Calculated properties

rev-vdW-DF2 predicts that Mo(CH2CHCH2)Cp(CO)2 adsorbed on Mo(110) precovered with 9.1 NH per nm² (slab cell with a surface area of 1.75 nm²) (remark: the layer has a lower arrangement that the search missed) has a q_Bader(ads) of -2.74 e, a work function change upon adsorption, ΔΦ of -0.08 eV and a highest-frequency harmonic mode of the adsorbate of 3161 1/cm. r2SCAN ΔSCF on r2SCAN+rVV10 geometries predicts that a surface Si atom (bonded to 4 Ni, and to N of the adsorbate; level with the adsorbate-free surface's top heavy atom) beside intact adsorbed pyrrole on bare NiSi(010), in the setting Pnma, whose b is the shortest axis (coverage 0.89 per nm²) (remark: its lab check passed, but had no case like this; the thin slab distorts; the surface is metastable, as it has a lower form) has a Si 2p3/2 core-level binding energy relative to EF (calibrated against one experimental peak) of 99.83 eV, a ΔEB(Si 2p3/2) relative to the substrate line of 0.26 eV, an initial-state term of ΔEB(Si 2p3/2) relative to the substrate line of 0.30 eV and a final-state term of ΔEB(Si 2p3/2) relative to the substrate peak of -0.04 eV. HSE06 ΔSCF on r2SCAN geometries predicts that S on N's site next to Zn on Al's site in wurtzite AlN (P63mc) (charge 0, atom: Al with 3 N at 1.86 Å and 1 S at 2.23 Å, 2.2 Å from the defect) (remark: such values missed their lab check, which had only other elements) has an Al 2p XPS chemical shift relative to the defect-free host of 0.23 eV. HSE06 on r2SCAN geometries predicts that an O atom (neighbours In at 2.08 Å (which has 4 O), Ga at 2.10 Å (4 O), Ga at 2.15 Å (5 O), In at 2.24 Å (6 O); 2.33 Å from the defect) at an O vacancy with one H 3.6 Å away (charge 0; as H on metal; the missing O was bonded to 1 In, 1 Ga and 1 Zn; the metals nearest to the vacant site are In at 1.9 Å, In at 2.0 Å, In at 2.1 Å, In at 3.3 Å and In at 3.8 Å) in amorphous phase of In-Ga-Zn-O with 2:1:2 cation stoichiometry (remark: not checked against measurements; a learned potential made the glass; this form is never the stable one in HSE06) has an oxygen-17 isotropic hyperfine coupling (HFC) of -28.7 MHz, a principal ¹⁷O HFCC (smallest in magnitude) of -15.8 MHz, a ¹⁷O HFC tensor principal value of intermediate magnitude of -16.0 MHz and a largest-magnitude principal value of the ¹⁷O hyperfine tensor of -54.3 MHz. BEEF-vdW on rev-vdW-DF2 geometries predicts that an ordered monolayer of the silanetriol C7H10O3Si (O-H* + R-Si(OH)3 → O-Si(OH)2R* + H2O, R = benzyl) on β-Si₃N₄(0001) surface with 6.0 OH/nm² and 6.0 NH/nm² (coverage 4 molecules nm⁻², 2 per surface cell) (remark: this kind of calculation missed its lab check; such changes were mostly too negative; the silanes aren't cross-linked) has a WF shift vs. uncoated substrate (flat-band vacuum-level step) of -1.16 eV. DD-r2SCAN gives Sb on Hf's site in HfZrO4 (Pc) (net spin 0 μB at charge +1 and 1 μB at charge 0) (remark: one charge is never the lowest (negative U)) a mass-weighted displacement ΔQ between charge states +1 and 0 of 2.97 amu^½ Å and a largest atom displacement on changing charge state, +1/0 of 0.37 Å. ωB97M-V/C-PCM//B3LYP-D4 gives In-O bond breaking by H₂O₂(aq), without O-O scission, in In₂O₃ modeled as an In(OH)₂(H₂O)-OIn(OH)₂(H₂O) cluster (3 additional explicit water molecules, 1 M etchant, alternative to the lowest pathway found, incoming group binds to the metal first) (remark: this method missed its lab check; the metal has fewer neighbors than in many solids, so may react far more easily than its film; the metal may hold too few waters; ωB97M-V's barriers on metals are below measured ones; forms with a further bridge, which can be much lower, were left out) a Gibbs energy of activation at 25 °C taken as the largest increase from the reactants or any preceding minimum of 44.4 kJ mol⁻¹. HSE06-D3(BJ)//r2SCAN+rVV10 with a CCSD(T) cluster correction predicts that the reaction F* + H* → HF(g) (recombinative desorption) at two top atoms that face each other across a trough (Si-F and Ge-H) on otherwise H-saturated Si(110) (in-plane supercell area 1.25 nm²) (remark: r2SCAN+rVV10 missed its lab check on barriers; the saddle may be that of another motion) has an Ea of 3.00 eV and a reverse activation energy from the adsorbed products of 0.00 eV. DFT (PBEsol) predicts that randomly placed S atoms on Ir sites in Ir (Fm-3m) (2.9 per 100 lattice sites) (remark: not fully relaxed) has a typical nearest-neighbor distance d(S–S) of 4.51 Å, a typical nearest-neighbor distance from S to Ir of 2.33 Å and a typical nearest-neighbor distance d(Ir–Ir) of 2.69 Å. r2SCAN+rVV10 gives originally adsorbate-free amorphous Al₂O₃ following an uptake of 9.9 HBr per nm² (1.11 nm² slab cell) (remark: a rebuilt layer, which a real surface needn't reach; one patch of a glass that a learned potential made) a ΔV_vac relative to the unmodified surface, referenced to the bulk-like potential in the slab interior of 1.74 eV. DFT (PBEsol) predicts that the band of the bend of OH bonded to two Zn (mixed with the bend of OH bonded to Ga and In; the lower in wavenumber of 2 such; one mode per cell) at the reacting site before the step O-SiH2(NEt2)* + H2O → O-SiH2(OH)* + HNEt2 (earlier: SiH2(NEt2)2 binds at O-H and loses NEt2 as HNEt2) on amorphous InGaZnO₄ with 6.9 OH/nm² (1.2 nm² per periodic cell) (remark: not checked against measurements; one small patch, and a learned potential made the glass; rough, from few k-points) has an absolute IR intensity A per cell (E ∥ surface, both directions summed) of 95 km/mol. r2SCAN on HSE06 geometries predicts that Lu at the Hf position in monoclinic hafnium(IV) oxide (P2₁/c, No. 14) (charge +1, spin 1, about C1 symmetry, nucleus: Hf with 7 O at 2.05 to 2.19 Å, 3.84 Å from the atom with the most spin) (remark: a lower, rearranged state exists) has a spin-up minus spin-down electron count in the atom's Voronoi cell of -0.018 electrons. r2SCAN meta-GGA predicts that bulk ZnSe (F-43m) in which 1.56% of the selenium sites are occupied by nitrogen (impurity density 3.4×10²⁰ cm⁻³) (periodically repeated neutral dopants, lattice constants fixed at the undoped r2SCAN values, no SOC) (remark: not checked against measurements) has a v_doped/v_undoped (band velocity at the Fermi surface, supercell folding corrected) of 0.96, an unfolded-band spectral weight at kF of 96 %, a contribution of nitrogen orbitals to the band on the Fermi surface (FS) of 2.0 % and a wavefunction weight of the undoped band on the replaced atom at kF of 1.2 %. binary-encounter-Bethe (BEB) theory on Hartree-Fock orbitals with an ωB97M-V threshold predicts that gaseous TeH(iPr) (name: hydrido(isopropyl)tellurium) (remark: this method missed its lab check) has a σ_max (total electron-impact ionization) of 13.7 Å². r2SCAN ΔSCF on r2SCAN+rVV10 geometries gives a Si atom (bonded to H and 3 N) of intact adsorbed SiH(NMe2)3 on bare W(110) surface (coverage 0.88 × 10¹⁴ cm⁻²) (remark: its lab check passed, but had no case like this; at best metastable, as a reacted form is lower) a Si 2p3/2 core-level binding energy relative to EF (calibrated against one experimental peak) of 101.56 eV. RPBE predicts that an ordered alloy with Cu on 1 of 16 Ru sites in Ru (P63/mmc) (neutral Ru15Cu cell of symmetry P-6m2, in tension along [0001], other stresses relaxed) has a true stress in tension at 15% strain of 29.3 GPa and a true stress in tension at 17.5% strain of 28.8 GPa.